* GaTiMn<sub>2</sub> in No. 123: r2SCAN resistivity times mean free path along worst axis 24.6 ×10⁻¹⁶ Ω m², spin polarisation of current 13 %
* SnGaIn in No. 69: r2SCAN resistivity times mean free path along worst axis 10.0 ×10⁻¹⁶ Ω m²
* IrRuYbGe<sub>2</sub> in No. 119: r2SCAN resistivity times mean free path along worst axis 21.1 ×10⁻¹⁶ Ω m², spin polarisation of current 40 %
* AuAg<sub>4</sub>Pd in No. 12: r2SCAN resistivity times mean free path along worst axis 13.2 ×10⁻¹⁶ Ω m²
* PtMo<sub>5</sub>Ta<sub>6</sub> in No. 71: r2SCAN resistivity times mean free path along worst axis 15.7 ×10⁻¹⁶ Ω m²
* Ba8SrGa2 in C2/m: r2SCAN resistivity times mean free path along worst axis 130 ×10⁻¹⁶ Ω m², spin polarisation of current -22 %
* FrPtSb in P21/c: r²SCAN+rVV10 resistivity times mean free path along worst axis 188 ×10⁻¹⁶ Ω m²
* ZnRh<sub>9</sub>Cr<sub>2</sub> in No. 123: r2SCAN resistivity times mean free path along worst axis 15.6 ×10⁻¹⁶ Ω m²
* Ir<sub>3</sub>NiMg<sub>2</sub>Ge<sub>4</sub> in No. 115: r2SCAN resistivity times mean free path along worst axis 32.7 ×10⁻¹⁶ Ω m²
* Y<sub>3</sub>P<sub>2</sub>Te in No. 194: r²SCAN+rVV10 resistivity times mean free path along worst axis 950 ×10⁻¹⁶ Ω m²
* PtNi<sub>2</sub>Mg<sub>8</sub> in No. 12: r2SCAN resistivity times mean free path along worst axis 15.9 ×10⁻¹⁶ Ω m²
* Pt<sub>5</sub>Rh<sub>6</sub>Ni in No. 71: r2SCAN resistivity times mean free path along worst axis 6.13 ×10⁻¹⁶ Ω m², spin polarisation of current -31 %
* RuYGeSi in No. 11: r2SCAN resistivity times mean free path along worst axis 32.1 ×10⁻¹⁶ Ω m²
* Zn<sub>9</sub>Ni<sub>2</sub>Hf<sub>3</sub> in No. 71: r2SCAN resistivity times mean free path along worst axis 23.2 ×10⁻¹⁶ Ω m²
* MnNb<sub>2</sub>Ti<sub>4</sub> in No. 12: r2SCAN resistivity times mean free path along worst axis 21.3 ×10⁻¹⁶ Ω m²
* FeScB<sub>4</sub> in No. 55: r2SCAN resistivity times mean free path along worst axis 26.7 ×10⁻¹⁶ Ω m²
* Sr2Ir5Zn12 in R-3m: r2SCAN resistivity times mean free path along worst axis 29.4 ×10⁻¹⁶ Ω m², spin polarisation of current 2 %
* ZnPt<sub>2</sub>La<sub>2</sub> in No. 127: r2SCAN resistivity times mean free path along worst axis 17.1 ×10⁻¹⁶ Ω m²
* Ga<sub>2</sub>Nb<sub>2</sub>Y in No. 139: r2SCAN resistivity times mean free path along worst axis 12.6 ×10⁻¹⁶ Ω m²
* V<sub>2</sub>TiEuO<sub>8</sub> in No. 5: r2SCAN resistivity times mean free path along worst axis 333 ×10⁻¹⁶ Ω m², spin polarisation of current 67 %
* La2Ni16Al in R3m: r2SCAN resistivity times mean free path along worst axis 20.1 ×10⁻¹⁶ Ω m², spin polarisation of current 61 %
* Ru<sub>2</sub>Sr<sub>2</sub>Ge<sub>2</sub>C in No. 12: r2SCAN resistivity times mean free path along worst axis 56.0 ×10⁻¹⁶ Ω m²
* Al<sub>3</sub>Y<sub>2</sub>Si<sub>4</sub> in No. 64: r2SCAN resistivity times mean free path along worst axis 57.0 ×10⁻¹⁶ Ω m²
* Be<sub>12</sub>Pt in No. 139: r2SCAN resistivity times mean free path along worst axis 25.8 ×10⁻¹⁶ Ω m²
* Ti6VZn5 in Cmmm: r2SCAN resistivity times mean free path along worst axis 57.6 ×10⁻¹⁶ Ω m²
* GaPd<sub>6</sub>Ba<sub>2</sub>P in No. 166: r2SCAN resistivity times mean free path along worst axis 249 ×10⁻¹⁶ Ω m²
* Ti5Os4Be in P4/mmm: r2SCAN resistivity times mean free path along worst axis 46.7 ×10⁻¹⁶ Ω m²
* VCo2Pt8 in C2/m: r2SCAN resistivity times mean free path along worst axis 15.1 ×10⁻¹⁶ Ω m², spin polarisation of current -11 %
* Pd<sub>3</sub>TiMg<sub>2</sub> in No. 123: r2SCAN resistivity times mean free path along worst axis 10.7 ×10⁻¹⁶ Ω m²
* GeP<sub>3</sub> in No. 166: r2SCAN resistivity times mean free path along worst axis 26.9 ×10⁻¹⁶ Ω m²
* LaAc2ThBi4 in P2/m: r²SCAN+rVV10 resistivity times mean free path along worst axis 37.2 ×10⁻¹⁶ Ω m²
* Y<sub>5</sub>TeSe<sub>4</sub> in No. 12: r²SCAN+rVV10 resistivity times mean free path along worst axis 21.0 ×10⁻¹⁶ Ω m²